formula  case  functional  remark  ¹⁷O C_Q [MHz]
low-density a-InGaZnO4 (ρ = 4.75 g/cm³)  O atom (bonded to 2 In, 1 Ga and 1 Zn; 3.62 Å from the defect) at interstitial H (charge +1; as a hydroxyl; nearest metals In at 2.6 Å, In at 2.7 Å, Zn at 3.0 Å, Zn at 3.6 Å and Zn at 3.8 Å)  HSE06 on r2SCAN geometries  such values missed their lab check; a learned potential made the glass  -4.31